Calculated properties

clean (110) facet of Mo, reaction Ru(tmm)(CO)3 → C7H5O3Ru* + H* (by C-H scission; Ru(tmm)(CO)3 = tricarbonyl(trimethylenemethane)ruthenium) at a full inhibitor layer of ethanol (bound by EtOH → C2H5O* + ½ H2; 5.9 per nm²), 1.54 nm² cell, gas at 10 Pa | transition-state theory on r2SCAN+rVV10 (remark: not checked against measurements; an unconfirmed saddle; the inhibitors move aside, over an unknown barrier; with estimated vibrations) | Arrhenius Ea of the reaction from the adsorbed state at 250 °C: 0.18 eV | log10 A (s⁻¹), reaction from the adsorbed state, 250 °C: 10.6 | log10 k_fwd (k_fwd in s⁻¹, adsorbed reactant) at 250 °C: 8.9 | base-10 logarithm of the reverse rate coefficient in s⁻¹ at 250 °C: 5.8 | log10 of the reaction probability at 250 °C: -5.0
OH-covered Cu2O(100) (5.6 bridging OH per nm²), a model for native Cu oxide, reaction O-H* + SiMe3(NMe2) → O-SiMe3* + HNMe2 (SiMe3(NMe2) = (dimethylamino)trimethylsilane), 1.43 nm² cell, gas at 10 Pa | transition-state theory on optB88-vdW//r2SCAN+rVV10 (remark: r2SCAN+rVV10 missed its lab check on sticking probabilities) | Arrhenius Ea of the reaction from the adsorbed state at 250 °C: 0.81 eV | log10 k_fwd (k_fwd in s⁻¹, adsorbed reactant) at 250 °C: 4.2 | base-10 logarithm of the reverse rate coefficient in s⁻¹ at 250 °C: -2.6 | log10 of the reaction probability at 250 °C: -4.4
clean (0001) facet of Ru, reaction [C2H5O]* + Ru(PhEt)(Et-chd) → [C2H5O]Ru(PhEt)* + Et-chd (Ru(PhEt)(Et-chd) = (1-ethyl-1,4-cyclohexadiene)(ethylbenzene)ruthenium) at a full inhibitor layer of ethanol (bound by EtOH → C2H5O* + ½ H2; 5.7 per nm²), 1.57 nm² cell, gas at 10 Pa | transition-state theory on r2SCAN+rVV10 (remark: not checked against measurements; from a constrained structure, not a true saddle; the products lie above the transition state; with estimated vibrations) | Arrhenius Ea of the reaction from the adsorbed state at 250 °C: 2.19 eV | log10 A (s⁻¹), reaction from the adsorbed state, 250 °C: 15.0 | log10 k_fwd (k_fwd in s⁻¹, adsorbed reactant) at 250 °C: -6.1 | log10 of the reaction probability at 250 °C: -26.8
clean (110) facet of W, reaction Si(OH)(OtBu)3 → Si(OH)(OtBu)2* + OtBu* (Si(OH)(OtBu)3 = tris(tert-butoxy)(hydroxy)silane), 1.13 nm² cell, gas at 10 Pa | transition-state theory on r2SCAN+rVV10 (remark: this method missed its lab check on sticking probabilities; crowded by its periodic images; the adsorbed molecule has a nearly broken bond; with estimated vibrations) | Arrhenius Ea of the reaction from the adsorbed state at 250 °C: 0.18 eV | log10 A (s⁻¹), reaction from the adsorbed state, 250 °C: 12.8 | log10 k_fwd (k_fwd in s⁻¹, adsorbed reactant) at 250 °C: 11.1
a-Al2O3 (7.2 OH/nm²), reaction O-H* + Mo(NMe2)4 → O-Mo(NMe2)3* + HNMe2 (Mo(NMe2)4 = tetrakis(dimethylamido)molybdenum) at a full inhibitor layer of acetylacetone (enol) (bound by Hacac + OH* → C5H7O2* + H2O; 3.6 per nm²), 1.11 nm² cell, gas at 10 Pa | transition-state theory on optB88-vdW//r2SCAN+rVV10 (remark: not checked against measurements; a surface atom is drawn up, over an unknown barrier; an unconfirmed saddle; one patch of a glass that a learned potential made; the slab has a lower form; with estimated vibrations) | Arrhenius Ea of the reaction from the adsorbed state at 250 °C: 2.98 eV | log10 k_fwd (k_fwd in s⁻¹, adsorbed reactant) at 250 °C: -19.2 | base-10 logarithm of the reverse rate coefficient in s⁻¹ at 250 °C: 4.4 | log10 of the reaction probability at 250 °C: -30.4
Si(100) (2×1) reconstructed surface with every dimer atom capped by one H, reaction Ru(tmm)(CO)3 → Ru(tmm)(CO)2* + CO (Ru(tmm)(CO)3 = tricarbonyl(trimethylenemethane)ruthenium) at a full inhibitor layer of butylphosphonic acid (bound by BuPO3H2 + H* → PC4H10O3* + H2; 5.1 per nm²), 1.18 nm² cell, gas at 10 Pa | transition-state theory on r2SCAN+rVV10 (remark: not checked against measurements; a surface atom is drawn up, over an unknown barrier; from a constrained structure, not a true saddle; its electronic state is in doubt; other bonds change too; with estimated vibrations) | Arrhenius Ea of the reaction from the adsorbed state at 250 °C: 5.78 eV | log10 A (s⁻¹), reaction from the adsorbed state, 250 °C: 14.4 | log10 k_fwd (k_fwd in s⁻¹, adsorbed reactant) at 250 °C: -41.3 | log10 of the reaction probability at 250 °C: -54.5
a-TiO2 (4.1 OH/nm²), reaction O-H* + Hf(NMe2)4 → O-Hf(NMe2)3* + HNMe2 (Hf(NMe2)4 = tetrakis(dimethylamido)hafnium) at a full inhibitor layer of 3-hexyne (bound by hexyne + H* → C6H11*; 2.7 per nm²), less one molecule per cell,, 1.46 nm² cell, gas at 10 Pa | transition-state theory on optB88-vdW//r2SCAN+rVV10 (remark: not checked against measurements; from a constrained structure, not a true saddle; one patch of a glass that a learned potential made; the top may be a constrained point on the way into the layer; with estimated vibrations) | Arrhenius Ea of the reaction from the adsorbed state at 250 °C: 0.49 eV | log10 k_fwd (k_fwd in s⁻¹, adsorbed reactant) at 250 °C: 7.3 | base-10 logarithm of the reverse rate coefficient in s⁻¹ at 250 °C: -2.6 | log10 of the reaction probability at 250 °C: -2.0
bare Cu(111), reaction HfCl4 → HfCl3* + Cl* at a full inhibitor layer of ethanol (bound by EtOH → C2H5O* + ½ H2; 4.7 per nm²), less one molecule per cell,, 1.48 nm² cell, gas at 10 Pa | transition-state theory on optB88-vdW//r2SCAN+rVV10 (remark: not checked against measurements; includes a rearrangement of the surface; the inhibitors move aside, over an unknown barrier; with estimated vibrations) | Arrhenius Ea of the reaction from the adsorbed state at 250 °C: 0.46 eV | log10 k_fwd (k_fwd in s⁻¹, adsorbed reactant) at 250 °C: 8.7 | log10 of the forward rate per site in s⁻¹ at 250 °C, ignoring the reverse reaction: 4.1
dried amorphous SiO2 with 1.4 × 10¹⁴ free OH/cm² and strained, exposed surface Si, reaction [C4H9S]* + MoCl5 → Cl* + [C4H9S]MoCl4 at a full inhibitor layer of butanethiol (bound by BuSH → C4H9S* + H*; 0.7 per nm²), 1.45 nm² cell, gas at 10 Pa | transition-state theory on rev-vdW-DF2//r2SCAN+rVV10 (remark: not checked against measurements; an unconfirmed saddle; one patch of a glass that a learned potential made; the slab has a lower form; with estimated vibrations) | Arrhenius Ea of the reaction from the adsorbed state at 400 °C: 0.86 eV | log10 k_fwd (k_fwd in s⁻¹, adsorbed reactant) at 400 °C: 6.8 | base-10 logarithm of the reverse rate coefficient in s⁻¹ at 400 °C: 5.3 | log10 of the reaction probability at 400 °C: -6.8
pristine (100) surface of TiN, reaction MoOCl4 → MoOCl3* + Cl* at a full inhibitor layer of pyridine (bound by pyridine → C5H4N* + ½ H2; 4.5 per nm²), 1.78 nm² cell, gas at 10 Pa | transition-state theory on rev-vdW-DF2//r2SCAN+rVV10 (remark: not checked against measurements; each molecule is taken to wait as the bound ion; its electronic state is in doubt; the adsorbed precursor is ionized, so this holds only at about one per cell; with estimated vibrations) | Arrhenius Ea of the reaction from the adsorbed state at 400 °C: 0.96 eV | log10 k_fwd (k_fwd in s⁻¹, adsorbed reactant) at 400 °C: 3.7 | log10 of the forward rate per site in s⁻¹ at 400 °C, ignoring the reverse reaction: 3.5
a-HfO2 (6.7 OH/nm²), reaction [C2F3O2]* + HfCp(NMe2)3 → NMe2* + [C2F3O2]Hf(C5H5)(NMe2)2* (HfCp(NMe2)3 = (cyclopentadienyl)tris(dimethylamido)hafnium) at a full inhibitor layer of CF3COOH (bound by CF3COOH + OH* → C2O2F3* + H2O; 4.2 per nm²), 1.19 nm² cell, gas at 10 Pa | transition-state theory on optB88-vdW//r2SCAN+rVV10 (remark: not checked against measurements; an unconfirmed saddle; one patch of a glass that a learned potential made; with estimated vibrations) | Arrhenius Ea of the reaction from the adsorbed state at 250 °C: 1.34 eV | log10 k_fwd (k_fwd in s⁻¹, adsorbed reactant) at 250 °C: -2.3 | base-10 logarithm of the reverse rate coefficient in s⁻¹ at 250 °C: 3.9 | log10 of the forward rate per site in s⁻¹ at 250 °C, ignoring the reverse reaction: -8.9
wurtzite CoO(0001) with 5.7 bridging OH per nm² (a model of cobalt's native oxide), carrying the product of MoCl5 → MoCl4* + Cl*, reaction MoCl4* + H2 → MoHCl3* + HCl, 1.40 nm² cell, gas at 10 Pa | transition-state theory on HSE06-D3(BJ)//r2SCAN+rVV10 (remark: not checked against measurements; a lower path may exist; a spin crossing wasn't calculated; the precursor's own reaction is doubtful) | Arrhenius Ea of the reaction from the adsorbed state at 250 °C: 0.40 eV | log10 k_fwd (k_fwd in s⁻¹, adsorbed reactant) at 250 °C: 8.9 | log10 of the reaction probability at 250 °C: -7.8
hydroxylated (-111) surface of monoclinic ZrO2, with 4.5 bridging OH groups per nm², reaction O-H* + Ru(EtCp)(NC4H4) → O-Ru(EtCp)* + pyrrole (Ru(EtCp)(NC4H4) = (ethylcyclopentadienyl)(pyrrolyl)ruthenium), 1.33 nm² cell, gas at 10 Pa | transition-state theory on rev-vdW-DF2//r2SCAN+rVV10 (remark: this method missed its lab check on sticking probabilities; a higher saddle may lie on the way; a lower path may exist) | Arrhenius Ea of the reaction from the adsorbed state at 250 °C: 1.49 eV | log10 k_fwd (k_fwd in s⁻¹, adsorbed reactant) at 250 °C: -0.3 | base-10 logarithm of the reverse rate coefficient in s⁻¹ at 250 °C: 3.9 | log10 of the reaction probability at 250 °C: -6.4
AlN(0001) with a mixed 3:1 NH2:NH3 termination, one group on every top Al atom, reaction Mo(MeCp)(CO)2(NO) → Mo(MeCp)(CO)(NO)* + CO (Mo(MeCp)(CO)2(NO) = dicarbonyl(methylcyclopentadienyl)(nitrosyl)molybdenum), 1.00 nm² cell, gas at 10 Pa | transition-state theory on rev-vdW-DF2//r2SCAN+rVV10 (remark: this method missed its lab check on sticking probabilities; the polar slab has an unscreened field) | Arrhenius Ea of the reaction from the adsorbed state at 250 °C: 1.71 eV | log10 k_fwd (k_fwd in s⁻¹, adsorbed reactant) at 250 °C: -3.7 | base-10 logarithm of the reverse rate coefficient in s⁻¹ at 250 °C: 6.5 | log10 of the reaction probability at 250 °C: -16.8
amorphous Si3N4 with 4.3 NH2 and 4.3 NH per nm², reaction N-H* + TaCl5 → N-TaCl4* + HCl, 1.16 nm² cell, gas at 10 Pa | transition-state theory on ωB97M-V//r2SCAN+rVV10 (remark: r2SCAN+rVV10 missed its lab check on sticking probabilities; includes a surface proton's move; its edge-sharing tetrahedra may be unusually reactive; one patch of a glass that a learned potential made; the slab has a lower form) | Arrhenius Ea of the reaction from the adsorbed state at 250 °C: 1.02 eV | log10 k_fwd (k_fwd in s⁻¹, adsorbed reactant) at 250 °C: 3.0
bare Si0.5Ge0.5(100), with buckled dimers (p(2×2)), reaction PH3 → PH2* + H*, 1.22 nm² cell, gas at 10 Pa | transition-state theory on rev-vdW-DF2//r2SCAN+rVV10 (remark: this method missed its lab check on sticking probabilities; a lower path may exist; one random arrangement of the alloy) | Arrhenius Ea of the reaction from the adsorbed state at 250 °C: 0.41 eV | log10 k_fwd (k_fwd in s⁻¹, adsorbed reactant) at 250 °C: 8.6 | base-10 logarithm of the reverse rate coefficient in s⁻¹ at 250 °C: 5.1 | log10 of the forward rate per site in s⁻¹ at 250 °C, ignoring the reverse reaction: 4.6
Co(0001) at full monolayer H* coverage on fcc sites, reaction HfCl4 → HfCl3* + Cl*, 0.84 nm² cell, gas at 10 Pa | transition-state theory on r2SCAN+rVV10 (remark: this method missed its lab check on sticking probabilities; a higher saddle may lie on the way; another reaction may be faster) | Arrhenius Ea of the reaction from the adsorbed state at 250 °C: 0.67 eV | log10 A (s⁻¹), reaction from the adsorbed state, 250 °C: 11.4 | log10 k_fwd (k_fwd in s⁻¹, adsorbed reactant) at 250 °C: 4.9 | base-10 logarithm of the reverse rate coefficient in s⁻¹ at 250 °C: 11.3 | log10 of the forward rate per site in s⁻¹ at 250 °C, ignoring the reverse reaction: -3.4